DFT results

r2SCAN+rVV10 run on Fd-3m YPt2(111) on C2/c Nb2O5(100) (remark: this method failed a lab check: work of separation) finished: interface separation energy = 3.03 J/m^2
r2SCAN+rVV10 with HSE06 band edges run on PtSeTe on Mo0.5W0.5S2 (remark: this method failed a lab check: barrier for holes) finished: valence-band edge of Mo0.5W0.5S2 above that of PtSeTe = -1.15 eV
r²SCAN run on La4SnSb2 (I-42d) finished: formation enthalpy = -1.2 eV/atom
r2SCAN+rVV10 run on cubic HfO2(111)/tetragonal Ca2ZnN2(001) interface finished: interface separation energy = 0.519 J/m^2, smallest cross-interface atomic separation = 2.54 Å, interface dipole barrier = 0.825 eV
r2SCAN+rVV10 with HSE06 band edges run on Fm-3m Co2MnSi(111) on F-43m BAs(111)B (remark: this method failed a lab check: a barrier's change between two metals on one substrate) finished: n-SBH = 1.36 eV, p-SBH = 0.393 eV
r2SCAN+rVV10 with HSE06 band edges run on tetragonal SnO2(110) on top of tetragonal Ca4Bi2O(001), lattice match 2 finished: valence-band edge of SnO2 above that of Ca4Bi2O = -3.89 eV, conduction-band edge of SnO2 above that of Ca4Bi2O = -1.96 eV
r2SCAN+rVV10 with HSE06 band edges run on P63/mmc Zr3Al3C5(0001) on Fd-3m C(111) (remark: this method failed a lab check: a barrier's change between two metals on one substrate) finished: n-SBH = 4.50 eV, p-SBH = 0.809 eV
r2SCAN+rVV10 run on tetragonal HfSiS(001)/orthorhombic SrBi2Ta2O9(100) interface finished: smallest cross-interface atomic separation = 2.20 Å, interface dipole barrier = -0.476 eV